Computed values

BaPdF$_{5}$ (barium palladium fluoride) in P$\bar{1}$ was studied in DFT-r2SCAN, where its volume equals 14.8 Å³ per atom.
Within r²SCAN+rVV10, La$_{6}$AsSe$_{2}$S$_{3}$ in C2/m is found to have a volume of 26.9 Å³ per atom.
V$_{2}$Rh$_{9}$Al intermetallic in P4/mmm was studied in DFT-r2SCAN, where its volume equals 13.5 Å³ per atom.
Within r²SCAN+rVV10, C$_{4}$H$_{2}$CoN$_{2}$O$_{5}$S in P2$_{1}$ is found to have a volume of 10.8 Å³ per atom.
Mn$_{5}$Co$_{6}$Ga intermetallic in Cmmm was studied in DFT-r2SCAN, where its volume equals 11.4 Å³ per atom.
Within r²SCAN+U, Y3WO7 in Cmcm is found to have a volume of 13.1 Å³ per atom.
Re$_{2}$K$_{3}$OBr$_{10}$ in I422 was studied in r²SCAN+rVV10, where its volume equals 29.3 Å³ per atom.
Within DFT-r2SCAN, Ca3In12Ga in P4/mmm is found to have a volume of 25.4 Å³ per atom.
Ag3Co2Cl8 in C2/m was studied in r²SCAN+U, where its volume equals 23.6 Å³ per atom.
Within r²SCAN+U, Ba$_{2}$LaFe$_{3}$O$_{8}$ (barium lanthanum iron oxide) in P4/mmm is found to have a volume of 13.5 Å³ per atom.
TiNbGa intermetallic in P6$_{3}$/mmc was studied in DFT-r2SCAN, where its volume equals 16.2 Å³ per atom.
Within r²SCAN+rVV10, Bi$_{8}$S$_{3}$ (bismuth sulfide) in R$\bar{3}$m is found to have a volume of 30.8 Å³ per atom.